First-principles data

- Rh (fcc) sigma-9 (114)[11̄0] symmetric tilt boundary containing Cu, Rh-site substitution at the site of greatest compression, GB area per solute 1.23 nm²: DFT (r2SCAN) (remark: this method missed its lab check) segregation energy from a substitutional site in bulk Rh (negative if bound) -0.19 eV